Simulation summary

[r2SCAN+rVV10] molybdenum-for-sulfur substitution paired with a neighbouring sulfur vacancy within the same sulfur sublayer of free-standing 1L 2H-MoS2 (remark: such values missed their lab check): transition level above valence band (+1/0) = 0.33 eV, transition level below conduction band (+1/0) = 1.44 eV, transition level relative to the vacuum level (+1/0) = -5.83 eV, transition level above valence band (0/-1) = 1.42 eV, transition level below conduction band (0/-1) = 0.35 eV, transition level relative to the vacuum level (0/-1) = -4.74 eV
[r2SCAN+rVV10 with spin–orbit coupling] Ru_Mo defect in a free-standing 2H-MoSe2 monolayer (remark: such values missed their lab check): transition level above valence band (0/-1) = 1.47 eV, transition level below conduction band (0/-1) = -0.01 eV, transition level relative to the vacuum level (0/-1) = -4.01 eV
[dielectric-dependent range-separated hybrid r2SCAN] adatom of Se on the Se face on free-standing monolayer WSSe (Janus 2H) (remark: such values missed their lab check): transition level above valence band (0/-1) = 2.52 eV, transition level below conduction band (0/-1) = 0.24 eV, transition level relative to the vacuum level (0/-1) = -3.59 eV
[HSE] rutile MgF2 [P42/mnm], In on Mg's site (remark: a charge may not be stable; the host's gap may be too narrow; this method missed its lab check): transition level above valence band (+1/0) = 6.80 eV, transition level below conduction band (+1/0) = 2.66 eV, transition level above valence band (0/-1) = 6.99 eV, transition level below conduction band (0/-1) = 2.47 eV
[DD-RSH-CAM] 4H-SiC [P63mc], Cu on C's site, on the 2a site with 4 Si neighbours at a mean 1.89 Å (remark: less sure for a partly filled d or f shell; a charge may not be stable; this method missed its lab check): transition level above valence band (+3/+2) = 1.51 eV, transition level below conduction band (+3/+2) = 1.82 eV, transition level above valence band (+2/+1) = 1.52 eV, transition level below conduction band (+2/+1) = 1.82 eV, transition level above valence band (-1/-2) = 3.23 eV, transition level below conduction band (-1/-2) = 0.11 eV
[dielectric-dependent range-separated hybrid r2SCAN] Sn_W defect in a free-standing 2H-WSe2 monolayer (remark: such values missed their lab check): transition level above valence band (-1/-2) = 2.17 eV, transition level below conduction band (-1/-2) = 0.40 eV, transition level relative to the vacuum level (-1/-2) = -3.59 eV
[DD-RSH-CAM] ferroelectric orthorhombic hafnium oxide, P substituting for O, 4a site, nearest neighbours 3 Hf + 1 O, d_avg = 2.21 Å (remark: this method missed its lab check): transition level above valence band (+3/+1) = 3.56 eV, transition level below conduction band (+3/+1) = 3.55 eV, transition level above valence band (+1/-1) = 3.99 eV, transition level below conduction band (+1/-1) = 3.11 eV
[DD-r2SCAN] alpha-germanium, C interstitial, total magnetization (μB): 1 for q = +1, 0 for q = 0 (remark: the spin is unsure): transition level above valence band (+1/0) = 0.30 eV, transition level below conduction band (+1/0) = 0.41 eV